{"compound": "Rb2ZnGeS4", "space_group": "I-42m", "method": "rSCAN", "ΔEf [eV atom⁻¹]": -1.02}
{"compound": "CdIn2S2Se2", "space_group": "C2, monoclinic", "method": "PBEsol", "remark": "doubtful", "mean clamped-ion dielectric constant": 7.162, "zero-frequency electronic refractive index (directional average)": 2.676}
{"compound": "Ir2InGe", "space_group": "P4/mmm", "method": "PBEsol", "θD from elastic constants [K]": 251.8}
{"compound": "Ir2Cu5", "space_group": "C2/m", "method": "HISS", "volume [Å3/atom]": 12.6}